DFT results

Compound & Space group & Theory & Remark & Result \\
\hline
SnGe$_2$Si$_5$ & P$\bar{4}$2m, #111 & GFN1-xTB (tight binding) & - & shear modulus (Hill average) 36.20 GPa; Young's modulus (Hill average) 94.25 GPa; elastic constant C11 116.3 GPa; elastic constant C12 60.26 GPa; elastic constant C13 61.57 GPa; elastic constant C33 114.3 GPa \\
MnTiF$_6$ & Fm$\bar{3}$m, #225 & DFT (PBEsol) & - & shear modulus (Hill average) 29.59 GPa; Young's modulus (Hill average) 79.09 GPa; elastic constant C11 177.2 GPa; elastic constant C12 32.30 GPa; elastic constant C44 14.60 GPa; largest spin moment on one atom 4.304 μB \\
Zr$_8$Bi & I4/mmm, #139 & SevenNet-l3i5 (machine-learned potential) & - & shear modulus (Hill average) 14.47 GPa; Young's modulus (Hill average) 40.93 GPa; elastic constant C11 106.6 GPa; elastic constant C12 86.76 GPa; elastic constant C13 69.99 GPa; elastic constant C33 78.24 GPa \\
Mn$_2$Ge & P$\bar{6}$2m, #189 & MACE-MPA-0 (machine-learned potential) & doubtful: it relaxed to a cell whose proportions differ from the given one's by over 8% & shear modulus (Hill average) 50.16 GPa; Young's modulus (Hill average) 128.8 GPa; elastic constant C11 214.7 GPa; elastic constant C12 79.69 GPa; elastic constant C13 91.05 GPa; elastic constant C33 84.07 GPa \\
half-Heusler LiMgAs & - & DFT (PBEsol) & - & shear modulus (Hill average) 37.40 GPa; Young's modulus (Hill average) 89.48 GPa; elastic constant C11 96.81 GPa; elastic constant C12 25.27 GPa; elastic constant C44 38.52 GPa; Poisson's ratio (Hill average) 0.196 \\
Ru$_4$TaNb$_3$C$_6$ & P1, #1 & PET-OMat-S (machine-learned potential) & - & shear modulus (Hill average) 104.0 GPa; Young's modulus (Hill average) 263.0 GPa; highest zone-centre vibration of the computed cell 707.9 cm⁻¹; energy of mixing from Ru2Ta2C3 and Ru2Nb2C3 in the C2/m structure 0.086 meV/atom; Poisson's ratio (Hill average) 0.264; longitudinal speed of sound in a polycrystal 5.952 km/s \\
InSiCN & P3m1, #156 & MACE-MPA-0+D3(BJ) (machine-learned potential) & - & shear modulus (Hill average) 79.78 GPa; Young's modulus (Hill average) 206.7 GPa; elastic constant C11 286.1 GPa; elastic constant C12 115.0 GPa; elastic constant C13 87.66 GPa; elastic constant C33 364.9 GPa \\
MgMo$_4$Ir$_5$ & P4/mmm, #123 & SevenNet-l3i5 (machine-learned potential) & - & shear modulus (Hill average) 98.38 GPa; Young's modulus (Hill average) 260.1 GPa; elastic constant C11 382.2 GPa; elastic constant C12 127.6 GPa; elastic constant C13 208.5 GPa; elastic constant C33 337.9 GPa \\